Simulation summary

- Ac3IrC4 [C2/m]: r2SCAN+rVV10 bulk modulus 93 GPa
- GdBe2Ge2 [I4/mmm], (116) surface: r²SCAN work function 3.9 eV
- (001) Cs3C14 surface [No. 12]: r2SCAN+rVV10 work function 2.3 eV
- Cu3Ac [No. 62]: r2SCAN+rVV10 density 9.41 g/cm³, energy above competing phases 51 meV/atom, cohesive energy 4.14 eV/atom, states at Fermi level 0.42 per eV per atom
- Bi9Lu6PbTe24 [No. 160]: r2SCAN+rVV10 formation energy -0.7 eV/atom
- Ba5Ru2O9I2 [R-3m]: r2SCAN+rVV10 largest atomic moment 1.39 μB, magnetisation 0.00 T, lead of parallel spins over the best other order -82 meV per magnetic atom
- CuPt-ordered InGaP2 [R3m], neutral In vacancy: r²SCAN change of the net moment by a vacancy 1.21 μB
- TaAsO4 [No. 53]: r²SCAN volume 14 Å³/atom